Computed values

compound & symmetry & functional & A_U \\
\hline
La₆PtP₂Se₃ & C2/m, No. 12 & r2SCAN+rVV10 & 0.65 \\
BaSrNiRh & R3m, No. 160 & r2SCAN+rVV10 & 18 \\
VFe6Si & P4/mmm & DFT-r2SCAN & 1.3 \\
BaCo₂N₂ & I4/mcm, No. 140 & DFT-r2SCAN & 8.0 \\